{"compound": "In3PtIr2Mg3", "space_group": "P-62m, hexagonal", "system": "neutral N in an interstitial position (N_i), 27-atom cell, from the pure elements", "method": "HSE06", "remark": "doubtful: it includes the strain energy of another functional's geometry", "defect formation energy [eV]": 1.56}
{"compound": "cadmium sulfide", "space_group": "P1, triclinic", "system": "neutral Cd-site vacancy (V_Cd) (site 3 of 6), 36-atom cell, Cd-rich", "method": "PET-OMAD-S (machine-learned potential)", "defect formation energy [eV]": 3.97}
{"compound": "SnInAg14", "space_group": "P4/mmm, tetragonal", "system": "neutral In-on-Ag antisite (In_Ag) (site 2 of 5), 32-atom cell, from the pure elements", "method": "r2SCAN-L", "remark": "doubtful: it includes the strain energy of another functional's geometry", "defect formation energy [eV]": -0.02}
{"compound": "V3Ni5", "space_group": "Pbam", "system": "neutral Ni vacancy (site 1 of 3), 32-atom cell, Ni-rich", "method": "PET-OMat-S (machine-learned potential)", "defect formation energy [eV]": 2.09}
{"compound": "Ga8P5As3", "space_group": "P1", "system": "neutral P-on-As antisite (site 2 of 3), 32-atom cell, from the pure elements", "method": "TM", "remark": "doubtful: it includes the strain energy of another functional's geometry", "defect formation energy [eV]": -0.11}
{"compound": "Pb2GeBr6", "space_group": "P-31m", "system": "neutral Ar interstitial, 27-atom cell, from the pure elements", "method": "LDA", "remark": "doubtful: it includes the strain energy of another functional's geometry", "defect formation energy [eV]": 0.56}
{"compound": "Si5GeSn4", "space_group": "I-4m2, tetragonal", "system": "neutral Sn-site vacancy (V_Sn) (site 2 of 2), 30-atom cell, from the pure elements", "method": "PBEsol", "remark": "doubtful: a label or description may not fit the structure that was computed", "defect formation energy [eV]": 1.89}
{"compound": "Ag3Au12Pd", "space_group": "P4/mmm, tetragonal", "system": "neutral Ag-site vacancy (V_Ag) (site 1 of 2), 32-atom cell, from the pure elements", "method": "HSE06", "remark": "doubtful: it includes the strain energy of another functional's geometry", "defect formation energy [eV]": 0.72}
{"compound": "Sn5Ge8Si", "space_group": "Cm, monoclinic", "system": "neutral Ge-site vacancy (V_Ge) (site 1 of 8), 42-atom cell, from the pure elements", "method": "HSE06", "remark": "doubtful: it includes the strain energy of another functional's geometry", "defect formation energy [eV]": 2.11}
{"compound": "La3Pt7Ag2", "space_group": "C2/m", "system": "neutral Pt vacancy (7-fold site), 36-atom cell, from the pure elements", "method": "PET-MAD-S 1.6 (machine-learned potential)", "defect formation energy [eV]": 1.79}
{"compound": "Sn2Ge6Se7Te", "space_group": "Pm, monoclinic", "system": "neutral Te self-interstitial (Te_i), 32-atom cell, from the pure elements", "method": "rVV10", "defect formation energy [eV]": 2.00}
{"compound": "LaBa3O4", "space_group": "C2/m, monoclinic", "system": "neutral N in an interstitial position (N_i), 32-atom cell, from the pure elements", "method": "OFR2", "remark": "doubtful: it includes the strain energy of another functional's geometry", "defect formation energy [eV]": -0.46}
{"compound": "Au3NiKC6N6", "space_group": "P312, trigonal", "system": "neutral H in an interstitial position (H_i), 34-atom cell, from the pure elements", "method": "PBEsol", "defect formation energy [eV]": 0.49}
{"compound": "Cu6ScO8", "space_group": "Fm-3m, cubic", "system": "neutral Sc-site vacancy (V_Sc), 60-atom cell, from the pure elements", "method": "r2SCAN", "defect formation energy [eV]": 11.84}
{"compound": "MnKF2Cl2", "space_group": "C2/m, monoclinic", "system": "neutral K-site vacancy (V_K), 24-atom cell, from the pure elements", "method": "HSE06", "remark": "not the ground state; doubtful: it includes the strain energy of another functional's geometry", "defect formation energy [eV]": 5.88}
{"compound": "YPtPdIn", "space_group": "P63mc", "system": "neutral Pd interstitial, 32-atom cell, from the pure elements", "method": "r2SCAN", "defect formation energy [eV]": -0.12}